{"compound": "C substituting for Si at the coincidence interface of Si-terminated CoSi2(111) with N-terminated wurtzite AlN(000-1)", "system": "substituting for Si 0.6 Å from the interface plane, one solute atom per 1.10 nm², matched at 9:13 surface cells, rotated by 13.9°, AlN strained by 0.7% and 0.7%", "method": "r2SCAN meta-GGA", "remark": "not checked against measurements; an idealized interface, with no sites tried inside the AlN; may depend strongly on the coverage", "energy of the segregated solute minus that of the solute on a substitutional site in bulk CoSi₂ [eV]": -0.63}